Simulation summary

Q: What does r²SCAN+rVV10 give for AlPdMg (Pnma)?
A: The enthalpy of formation is -0.6 eV/atom.

Task: estimate the r²SCAN result for TaNbCu2Al2 (Amm2).
Answer: enthalpy of formation -0.3 eV/atom